{"formula": "orthorhombic HfGeSeTe₃", "sg": "Cmc2₁, orthorhombic", "xc": "revPBE0", "calculated energy gap [eV]": 1.57}
{"formula": "monoclinic MgPbSn₂Se₄", "sg": "P2/m, monoclinic", "case": "+3.6% shear, axes [100] and [010]", "xc": "r2SCAN0", "calculated energy gap [eV]": 0.31}